Computed values

| Crystal | System | Method | Remark | Mean q_Bader(Ta) before modification, lifted surface Ta bonded to 4 added Cl atoms [e] | Post-modification mean Bader charge, lifted surface Ta bonded to 4 added Cl [e] | Mean intact Ta–N back-bond length prior to modification for a raised surface Ta atom that binds 4 added Cl [Å] | Ta–N bond length following modification, averaged over the intact back bonds of raised surface Ta bonded to 4 added Cl [Å] |
|---|---|---|---|---|---|---|---|
| bare TaN(100) in the cubic structure following chlorine adsorption, 10.4 × 10¹⁴ cm⁻² Cl added | 0.77 nm² supercell | r²SCAN+rVV10 | a rebuilt layer, which a real surface needn't reach; r2SCAN+rVV10's magnetism here may be an artefact; the slab may be too thin; the starting surface has a lower form | 1.90 | 2.23 | 2.229 | 1.961 |